We ran r2SCAN on Ni2MnGa (I4/mmm) and found that its atomic volume is 12.1 Å^3/atom.
When Al2GeTe (I-42d) is calculated with r2SCAN, the atomic volume is 26.8 Å^3/atom.
We ran r2SCAN+rVV10 on LaPdIn4 (Cmcm) and found that its atomic volume is 23.7 Å^3/atom.
We ran r2SCAN on In2V2O7 (C2/m) and found that its atomic volume is 13.3 Å^3/atom.